According to PBEsol on HSE06 geometries, a Zr–N defect pair (Zr_Hf–Nᵢ) in m-HfO₂ (charge 0, spin 1/2, about C1 symmetry, nucleus: Hf with 7 O at 2.07 to 2.29 Å and 1 N at 2.21 Å, 2.21 Å from the atom with the most spin) (remark: this charge is never the stable one) has a net spin within the atom's Voronoi cell of -0.006 electrons.